At the r2SCAN meta-GGA level, OsSc<sub>2</sub>LiO<sub>6</sub> (P2<sub>1</sub>/c) shows a largest spin moment on one atom of 2.118 μB.